First-principles data

| Compound | Case | Method | Remark | Result |
|---|---|---|---|---|
| clean (0001) surface of ruthenium | surface Ru atom (bonded to 9 Ru, and to Ta of the adsorbate; level with the adsorbate-free surface's top heavy atom) beside intact adsorbed Ta(NtBu)(NEt2)3, coverage 0.63 per nm² | PBEsol ΔSCF on r2SCAN+rVV10 geometries | its lab check passed, but had no case like this | binding energy of the Ru 3d5/2 photoemission line (zero at the Fermi level, calibrated using one measured line) 279.61 eV; Ru 3d5/2 CLS relative to the substrate component -0.39 eV |
| hydroxylated α-Al2O3(0001) surface with 15.3 bridging OH groups per nm² | Ru atom (in a molecule with no bond to the surface; bonded to 10 C) of intact adsorbed Ru(EtCp)2, coverage 0.73 per nm² | r2SCAN ΔSCF on r2SCAN+rVV10 geometries | its lab check passed, but had no case like this; its calibration, in a metal, may not carry over; less sure for a transition metal in a compound | EB(Ru 3d5/2) (adsorbate-free surface E_vac = 0, calibrated to one experimental line) 284.71 eV |